We ran HSE06 on TaNb3O10 [Pm] (remark: doubtful: it includes the strain energy of another functional's geometry) and found that its alloy formation enthalpy from the Pbam parent compounds Ta2O5 and Nb2O5 is 0.885 meV per atom.